Compound	Symmetry	Theory	Mean atomic volume [Å^3/atom]
TiV3Si2C6	P3m1	DFT (PBEsol)	11
La$_{4}$NiO$_{8}$	Cmmm	CHGNet 0.3.0+D3(BJ) (machine-learned potential)	14